Calculated properties

Crystal; Space group; Case; Functional; Remark; Result
ZnLa2Ca; No. 123; +1.6% biaxial strain in the (100) plane, other dimensions held; DFT (r2SCAN); without LO-TO splitting; ω_max(Γ) 127 cm-1
NaCsS2; No. 44; -; hybrid DFT (HSE06); -; "mass per unit volume 2.389 g/cm^3; mean nearest-neighbour distance 2.611 angstrom; a-axis lattice constant 4.572 angstrom; length of lattice vector b 7.577 angstrom; c lattice constant 8.831 angstrom; mean bond length between the Na site and its 6 nearest neighbours 3.177 angstrom"
Cu2TeI2Br4; No. 2; -; vdW-DF2; -; calculated band gap 0.8 eV
NiAgP; No. 139; -; r²SCAN+rVV10; -; V/N 14 Å3/atom
GaAlIn2Se4; No. 121; -; PET-MAD-S 1.6 (machine-learned potential); without LO-TO splitting; ω_max(Γ) 391 cm-1
ZnCaBaTe3; No. 63; +2.25% shear strain between [001] and [100]; PET-OMat-S (machine-learned potential); -; "E_strain 0.931 meV per atom; shear stress 0.385 GPa"
Ag8TiZrSc2; No. 139; -; DFT (r2SCAN); -; magnetization M 0.1 μ_B/atom
AlGa3P2Sb2; No. 156; -; MS-PBEl; -; density of electronic states g(E) within roughly 0.2 eV on either side of the Fermi level 0.029 states/eV per atom
SnAlAgSc; No. 47; on the lattice of ScAgGaSn; DFT (r2SCAN); -; "density of electronic states g(E) within roughly 0.2 eV on either side of the Fermi level 0.318 states/eV per atom; mean Fermi speed 7.725 10⁵ m/s; direction-averaged Drude plasma frequency 5.361 eV; mean ρ0 × λ over crystal directions 14.91 10⁻¹⁶ Ω m²"
LiO (lithium peroxide); No. 189; at 6 GPa; DFT (r2SCAN); -; relative volume change -6.291 %
IrCsSe2; No. 194; -; DFT (LDA); -; E_f -0.7 eV per atom
ScGeSe3; Cmc21; -; rVV10; -; lowest Γ-point phonon frequency excluding acoustic modes (imaginary reported as negative) 28.96 cm-1
ZnC4H4Se2S2; C2; -; DFT-PBEsol; doubtful; reciprocal of the direction-averaged inverse hole effective mass 2.651 m0
Cd4S2SeTe; No. 38; -; DFT-PBEsol; doubtful: the gap is so narrow that the bands may be inverted; reciprocal of the direction-averaged inverse hole effective mass 0.160 m0
ZrHfS2Te2; No. 8; -1% biaxial strain in the (100) plane; r²SCAN+D3(BJ); -; V/N 27 Å3/atom
In2Zn2NiPdTi2; No. 115; -; PET-OMat-S (machine-learned potential); -; E_f -0.3 eV per atom